Calculations on interstitial Al at the perfect 60° dislocation in Si (Fd-3m) (Burgers vector 1/2⟨110⟩, line along ⟨110⟩, glide plane (111), core structure: glide set, with a 5/7 ring and its core atoms paired along the line, one defect per 15.4 Å of line) with HSE06 on r²SCAN geometries (remark: the same calculation in r2SCAN missed its lab check) yield a binding energy to the dislocation in charge state +1 (positive = attractive) of 1.53 eV.
Calculations on scandium on the silicon sublattice at the C-core 90° Shockley partial dislocation in cubic SiC (No. 216) (Burgers vector 1/6⟨112⟩, line along ⟨110⟩, glide plane (111), core structure: glide set, with the double-period reconstruction, one defect per 12.3 Å of line) with r²SCAN (remark: this method missed its lab check in Si) yield a defect–dislocation binding energy at E_F = E_V + 0.52 eV, positive for attraction of 1.83 eV and a defect–dislocation binding energy at E_F = E_V + 1.72 eV, positive for attraction of 1.44 eV.